First-principles data

r2SCAN gives YScIn2 [P4/mmm, No. 123] a mean Bader basin volume (Y) of 17.9 Å³, a mean Bader basin volume (Sc) of 14.8 Å³ and a mean Bader basin volume (In) of 32.4 Å³.
r2SCAN predicts that Ba4PtRe2O12 [C2/m, No. 12] has a mean Bader basin volume (Ba) of 22.2 Å³, a mean Bader basin volume (Pt) of 18.5 Å³, a mean Bader basin volume (Re) of 8.7 Å³ and a mean Bader basin volume (O) of 12.9 Å³.
r2SCAN predicts that CmSi2 [I4_1/amd, No. 141] has a mean Bader basin volume (Cm) of 20.1 Å³ and a mean Bader basin volume (Si) of 19.0 Å³.
r2SCAN predicts that Fe2Pd3Pt3 [Pmmm, No. 47] has a mean Bader basin volume (Fe) of 10.1 Å³, a mean Bader basin volume (Pd) of 14.8 Å³ and a mean Bader basin volume (Pt) of 17.3 Å³.
r2SCAN+rVV10 gives RbAuPaTe3 [Cmcm, No. 63] a mean Bader basin volume (Rb) of 28.2 Å³, a mean Bader basin volume (Au) of 26.3 Å³, a mean Bader basin volume (Pa) of 22.7 Å³ and a mean Bader basin volume (Te) of 41.7 Å³.
r2SCAN+rVV10 predicts that Na2CeGeTe4 [P2/m, No. 10] has a mean Bader basin volume (Na) of 10.2 Å³, a mean Bader basin volume (Ce) of 21.2 Å³, a mean Bader basin volume (Ge) of 20.4 Å³ and a mean Bader basin volume (Te) of 46.0 Å³.
r2SCAN predicts that Zr2Fe2GeSiC [Cm, No. 8] has a mean Bader basin volume (Zr) of 13.7 Å³, a mean Bader basin volume (Fe) of 11.8 Å³, a mean Bader basin volume (Ge) of 19.3 Å³, a mean Bader basin volume (Si) of 17.8 Å³ and a mean Bader basin volume (C) of 12.4 Å³.
r2SCAN+U+rVV10 predicts that RbLiMoCl6 [C2, No. 5] has a mean Bader basin volume (Rb) of 28.5 Å³, a mean Bader basin volume (Li) of 3.5 Å³, a mean Bader basin volume (Mo) of 12.4 Å³ and a mean Bader basin volume (Cl) of 31.8 Å³.
r2SCAN predicts that Ca2Ni2Ge3 [Cmcm] has a mean Bader basin volume (Ca) of 12.9 Å³, a mean Bader basin volume (Ni) of 15.4 Å³ and a mean Bader basin volume (Ge) of 22.8 Å³.
r2SCAN predicts that CaGe(PO4)2 [C2/m, No. 12] has a mean Bader basin volume (Ca) of 12.5 Å³, a mean Bader basin volume (Ge) of 5.8 Å³, a mean Bader basin volume (P) of 2.8 Å³ and a mean Bader basin volume (O) of 14.3 Å³.
r2SCAN+rVV10 gives InSiAs [Imm2] a mean Bader basin volume (In) of 23.6 Å³, a mean Bader basin volume (Si) of 21.0 Å³ and a mean Bader basin volume (As) of 30.6 Å³.
r2SCAN gives Sr4CrN4 [Pnma, No. 62] a mean Bader basin volume (Sr) of 19.5 Å³, a mean Bader basin volume (Cr) of 15.1 Å³ and a mean Bader basin volume (N) of 21.0 Å³.
r2SCAN predicts that CaCuSF [P4/nmm] has a mean Bader basin volume (Ca) of 11.9 Å³, a mean Bader basin volume (Cu) of 12.3 Å³, a mean Bader basin volume (S) of 23.3 Å³ and a mean Bader basin volume (F) of 12.5 Å³.
r2SCAN+rVV10 gives C6H4CdNO5P [P2_1/c, No. 14] a mean Bader basin volume (N) of 13.8 Å³, a mean Bader basin volume (H) of 4.6 Å³, a mean Bader basin volume (Cd) of 14.7 Å³, a mean Bader basin volume (C) of 9.8 Å³, a mean Bader basin volume (P) of 3.3 Å³ and a mean Bader basin volume (O) of 16.4 Å³.
r2SCAN gives MnFe14Zn [Cmmm] a mean Bader basin volume (Mn) of 11.7 Å³, a mean Bader basin volume (Fe) of 12.0 Å³ and a mean Bader basin volume (Zn) of 12.4 Å³.
r2SCAN predicts that Y3CuGa3Si2 [P-62m, No. 189] has a mean Bader basin volume (Y) of 15.6 Å³, a mean Bader basin volume (Cu) of 16.6 Å³, a mean Bader basin volume (Ga) of 19.4 Å³ and a mean Bader basin volume (Si) of 24.9 Å³.
r2SCAN+U gives Mg30CoAlO32 [P4/mmm] a mean Bader basin volume (Mg) of 4.4 Å³, a mean Bader basin volume (Co) of 11.1 Å³, a mean Bader basin volume (Al) of 3.3 Å³ and a mean Bader basin volume (O) of 13.9 Å³.
r2SCAN gives ZrCrAl5 [P4/mmm, No. 123] a mean Bader basin volume (Zr) of 16.1 Å³, a mean Bader basin volume (Cr) of 20.9 Å³ and a mean Bader basin volume (Al) of 16.7 Å³.
r2SCAN+U gives Na2Mn2Si2O7 [P2_1/c, No. 14] a mean Bader basin volume (Na) of 8.9 Å³, a mean Bader basin volume (Mn) of 11.8 Å³, a mean Bader basin volume (Si) of 2.8 Å³ and a mean Bader basin volume (O) of 17.0 Å³.
r2SCAN+rVV10 gives HgSb2S4 [C2/m, No. 12] a mean Bader basin volume (Hg) of 24.0 Å³, a mean Bader basin volume (Sb) of 22.1 Å³ and a mean Bader basin volume (S) of 26.6 Å³.
r2SCAN gives Y2Mo3Ge4 [Pnma, No. 62] a mean Bader basin volume (Y) of 14.7 Å³, a mean Bader basin volume (Mo) of 17.2 Å³ and a mean Bader basin volume (Ge) of 19.6 Å³.
r2SCAN predicts that Sr2GeSi2 [C2/m, No. 12] has a mean Bader basin volume (Sr) of 20.5 Å³, a mean Bader basin volume (Ge) of 28.7 Å³ and a mean Bader basin volume (Si) of 29.9 Å³.
r2SCAN predicts that GeP3 [R-3m, No. 166] has a mean Bader basin volume (Ge) of 16.5 Å³ and a mean Bader basin volume (P) of 18.7 Å³.
r2SCAN+U predicts that FePtInO6 [P42nm] has a mean Bader basin volume (Fe) of 7.7 Å³, a mean Bader basin volume (Pt) of 11.4 Å³, a mean Bader basin volume (In) of 11.3 Å³ and a mean Bader basin volume (O) of 12.1 Å³.